First-principles data

compound	symmetry	system	functional	remark	result
SrCrVO5	C2/c	at 600 K	r2SCAN+U	-	median free path (heat carriers) 5.9 nm; median speed (heat carriers) 3.0 km/s; median lifetime (heat carriers) 1.9 ps
silver fluorosulfate	No. 4	holes	HSE06 + spin-orbit coupling	-	Seebeck coefficient at 900 K (doping 1e+18 per cm³) 780 μV/K; Seebeck coefficient at 900 K (doping 1e+19 per cm³) 582 μV/K; Seebeck coefficient at 900 K (doping 1e+20 per cm³) 383 μV/K; Seebeck coefficient at 900 K (doping 1e+21 per cm³) 182 μV/K
YBiO$_4$	No. 13	-	r2SCAN	-	strongest infrared line 355 cm-1; strongest infrared line's intensity 843 km/mol; total infrared intensity 4700 km/mol; highest polar longitudinal frequency 644 cm-1
CaCl2-type calcium bromide	-	holes	HSE06 + spin-orbit coupling	-	Seebeck coefficient at 600 K (doping 1e+18 per cm³) 644 μV/K; Seebeck coefficient at 600 K (doping 1e+19 per cm³) 447 μV/K; Seebeck coefficient at 600 K (doping 1e+20 per cm³) 264 μV/K; Seebeck coefficient at 600 K (doping 1e+21 per cm³) 146 μV/K
CaAgSeF	No. 129	-	HSE06	-	electronic permittivity 5.21; refractive index 2.28; birefringence 0.234; reflectance below the gap 0.153; electronic polarisability 10.2 Å³ per formula unit
Li$_2$SnTeO$_6$	No. 34	-	r2SCAN	-	strongest Raman line 731 cm-1; strongest Raman line percent of area 18; strongest Raman line efficiency 73 ×10⁻⁹ per cm per sr; total Raman efficiency 400 ×10⁻⁹ per cm per sr; mean electronic permittivity 3.52
strontium lutetium oxide	No. 227	-	r2SCAN	-	volume 15.8 Å³/atom
SrYCuTeS$_2$	No. 63	conduction electrons	r2SCAN + spin-orbit coupling	The undoped crystal's own electrons and holes change the coefficient by 10 μV/K or more up to 10¹⁸ per cm³ at 900 K, and the second set's often at heavier doping and lower temperature too. Those values hang on the gap, and on giving electrons and holes the same relaxation time. r2SCAN usually makes a gap too narrow. HSE06 gives these bands a gap of 1.42 eV	highest power factor over relaxation time (300 K) 5.2 ×10¹⁰ W/(m K² s); highest power factor over relaxation time (600 K) 14 ×10¹⁰ W/(m K² s); highest power factor over relaxation time (900 K) 24 ×10¹⁰ W/(m K² s)